Computed values

DFT-r2SCAN predicts that a (010)-oriented surface of LaNi3In6 intermetallic (space group Pmmn) (top layer a half layer of In, then a half layer of In, Ni, LaNiIn2, Ni, 2 In, 2 In and Ni) has a specific surface energy of 1.2 J/m^2.

r²SCAN+rVV10 gives a (001)-oriented surface of SiTe2 (space group I-42d) (top layer a half layer of Te, then Si) a specific surface energy of 0.7 J/m^2.